First-principles data

PbYF5 [C2/c] by DFT-r2SCAN → V/N 14.0 A^3/atom